First-principles data

Q: What does r2SCAN on r2SCAN+rVV10 geometries give for a Cl atom (bonded to Ta, and to Ta of the surface; one of 4 alike) of intact adsorbed TaCl5 on bare cubic TaN(100), distorted (coverage 0.65 per nm²) (remark: the thin slab distorts; the surface is metastable, as it has a lower form)?
A: The Bader charge of Cl (ground state) is -0.63 e, the Bader charge of Cl (with the core hole, counting its charge) is -0.03 e, the adsorbate's gain of Bader electrons with the core hole (which overstates the charge transfer) is 0.63 and the range of the initial-state Cl 2p3/2 shifts over the like atoms (highest less lowest) is 0.30 eV.

Q: What does r2SCAN on r2SCAN+rVV10 geometries give for a Cl atom (bonded to Hf of the surface) of reacted Cl2 (split into Cl (on Hf) and Cl (on O)) on bare monoclinic HfO2(001) (coverage 0.95 per nm²) (remark: the surface is metastable, as it has a lower form; other products may be lower)?
A: The Bader charge of Cl (ground state) is -0.67 e, the Bader charge of Cl (with the core hole, counting its charge) is 0.07 e and the adsorbate's gain of Bader electrons with the core hole (which overstates the charge transfer) is 0.26.

Q: What does r2SCAN on r2SCAN+rVV10 geometries give for a Cl atom (bonded to Si of the surface) of reacted Si2Cl6 (split into Cl5Si2 (on Ge) and Cl (on Si)) on bare Si0.5Ge0.5(100), with buckled dimers (p(2×2)) (coverage 0.82 per nm²) (remark: one random arrangement of the alloy; other products may be lower)?
A: The Bader charge of Cl (ground state) is -0.76 e, the Bader charge of Cl (with the core hole, counting its charge) is -0.04 e and the adsorbate's gain of Bader electrons with the core hole (which overstates the charge transfer) is 0.17.

Q: What does r2SCAN on r2SCAN+rVV10 geometries give for a surface Cl atom (bonded to C of the adsorbate; 0.8 Å above the adsorbate-free surface's top heavy atom) beside reacted CF2 (turned into CClF2 (with Cl from the slab, on Si)) on Si(111), with one Cl on each top Si atom (coverage 0.87 per nm²) (remark: other products may be lower)?
A: The Bader charge of Cl (ground state) is -0.19 e and the Bader charge of Cl (with the core hole, counting its charge) is 0.29 e.